Compound, Case, Method, Remark, Result
gas-phase reaction Hf(CH3O)3Cp + cyclo[OSiH2OSiH2OSiH2] → Hf(OSiH2OSiH2OSiH2(cyclo[CHCHCHCHCH]))(CH3O)3, second reactant: a molecular model of a siloxane ring of three Si; surface modeled: silica, PBE0-D3(BJ)//ωB97X-D3(BJ), not checked against measurements, activation enthalpy ΔH‡ at 298 K for the singlet pathway from isolated reactants 118.6 kJ/mol
3R-stacked bilayer MoS2 (AbA BcB), "P⊥ = 0.5 GPa, sites bottom → top, anions uppercase", rev-vdW-DF2, not checked against measurements, "Ev vs. top-surface vacuum level -5.696 eV; EC − E_vac,top -4.483 eV"
gaseous AlMe(tBu), name: (tert-butyl)(methyl)aluminium, B2GP-PLYP-D3(BJ)//ωB97X-D3(BJ), not checked against measurements, vertical ionization energy 6.69 eV; vertical electron affinity 0.65 eV; adiabatic electron affinity (EA_a) 0.96 eV; VDE (anion) 1.18 eV
Si at the symmetric Σ9 (221)[1-10] tilt GB in Rh (fcc), "substitutional solute on the Rh site, 1.15 atoms nm⁻²", PBEsol + Landauer transport, the same calculation in r2SCAN missed its lab check on pure metals' clean boundaries; may not be converged, ΔRA relative to the clean boundary 0.034 fΩ m²; area-normalized resistance 0.441 fΩ m²; R̄ 49.8 %; ballistic Landauer conductance per unit area 1.128 ×10¹⁵ S/m²